Crystal & Symmetry & Functional & Hole eff. mass (directional harmonic avg.) [mₑ] & Largest normal-mode wavenumber at the simulation cell's Brillouin-zone center [1/cm] & ZrSeHI–TiSeHI mixing energy (R3m endmembers as reference) [meV atom⁻¹] \\
\hline
Ti$_{2}$ZrSe$_{3}$H$_{3}$I$_{3}$ & No. 8 & r2SCAN+D3(BJ) & 1.103 & 1080 & 10.86 \\